Simulation summary

r²SCAN+U predicts that VUSr2O6 in P2_1/c has a mean electron effective mass of 5.80 m_e.

r2SCAN meta-GGA gives Au15Ag2Ca2 in R-3m an interband ε2 (0.5 eV) of 96, an interband ε2 (0.75 eV) of 29, an interband ε2 (1 eV) of 21, an interband ε2 (1.25 eV) of 16, an interband ε2 (1.5 eV) of 19 and an interband ε2 (2 eV) of 6.5.